DFT results

Task: estimate the PBEsol on HSE06 geometries result for the O_N-Li_Al complex in 2H-AlN (charge +1, spin 1, about Cs symmetry, nucleus: Al with 4 N at 1.87 to 1.89 Å, 1.89 Å from the atom with the most spin, mean of 2 alike, the higher in isotropic coupling's size of 2 such).
Answer: aluminum-27 nuclear quadrupole coupling eQV_zz/h 2.83 MHz and spin-up minus spin-down electron count in the atom's Voronoi cell -0.001 electrons

Q: What does PBEsol on HSE06 geometries give for the Ga_Al-C_Al complex in sapphire (Al2O3) (charge 0, spin 1/2, about C1 symmetry, nucleus: Al with 6 O at 1.75 to 2.17 Å, 3.15 Å from the atom with the most spin, mean of 2 alike) (remark: this charge is never the stable one; the sign means little, as η is near 1)?
A: The aluminum-27 nuclear quadrupole coupling eQV_zz/h is -8.16 MHz.